DFT results

transition-state theory on optB88-vdW//r²SCAN+rVV10 (no better than guessing on published processes) gives the initial uptake of bis(ethylcyclopentadienyl)ruthenium after the inhibitor butanal (100 Pa; a full layer wherever it stays) on bare W(110) versus methylated amorphous SiO2 (a model of SiOCH), with 2.8 Si-CH3 and 1.4 OH per nm² (precursor at 10 Pa) (remark: r2SCAN+rVV10 missed its lab check on sticking probabilities; first steps on ideal surfaces, not a film's selectivity; one patch of a glass that a learned potential made; the limits are for a further step that takes 1 s or no time; the slab may have a lower form; this approach missed its lab check on selectivity; uptake on SiOCH may be too high; uptake on W(110) may be too high) a minimum log10 ratio of the uptake rate on W(110) to that on SiOCH at 150 °C of -6.3 and an upper bound for the uptake rate on W(110) relative to that on SiOCH, as log10, at 150 °C of -2.6.